Computed values

RPBE run on fcc Cu Σ5 (210)[001] symmetric tilt grain boundary with Co segregant, solute coverage of 1.17 nm⁻² (remark: the same calculation in r2SCAN missed its lab check; the solute's site lies off the boundary plane) finished: energy change on moving the solute from its most stable bulk Cu site to the most stable segregation site (negative if bound) = 0.07 eV